DFT results

[r²SCAN+rVV10] GaAl2As3 (Cmcm): density of states N(E) averaged over approximately EF ± 0.4 eV = 0.306 states/eV per atom
[optB88-vdW] InSc3O6 (R3) (remark: doubtful: it includes the strain energy of another functional's geometry): E_f = -3.36 eV per atom
[MACE-MPA-0 (machine-learned potential)] CdZnSSe (Pmm2), +0.75% biaxial strain in the (100) plane (remark: without LO-TO splitting): maximum zone-center phonon frequency (no LO-TO splitting) = 248 cm⁻¹
[MACE-MPA-0 (machine-learned potential)] NaAsS2 (R-3m), pressurized to 4.5 GPa: bulk modulus K = 69 GPa